BaSb$_{2}$O$_{6}$ (barium metaantimonate) in Pbam was studied in PBEsol, where its minimum optical phonon frequency ω$_{min}$ at the Γ point (imaginary modes negative) equals 65.16 cm-1, its mean electronic dielectric constant ε$_{∞}$ equals 4.599 and its long-wavelength index of refraction (isotropic average) equals 2.144.
Within PET-MAD-S 1.6 (machine-learned potential), MgHfCu4 in F-43m is found to have an aggregate compressional wave velocity V$_{P}$ of 4.823 km s⁻¹, a shear sound speed (polycrystalline) of 2.627 km s⁻¹ and a Debye temperature derived from elastic moduli of 361.1 K.
Within r2SCAN, Al$_{3}$N$_{2}$Sb in P3m1 is found to have a minimum optical phonon frequency ω$_{min}$ at the Γ point (imaginary modes negative) of 47.49 cm-1.
MgIrSb in F-43m was studied in PET-OMat-S (machine-learned potential), where its isotropic shear modulus μ (Hill approximation) equals 46.54 GPa, its polycrystalline Young's modulus (Hill) equals 122.5 GPa, its C$_{11}$ equals 164.0 GPa, its C$_{12}$ equals 84.13 GPa, its C$_{44}$ equals 51.54 GPa and its VRH Poisson's ratio equals 0.316.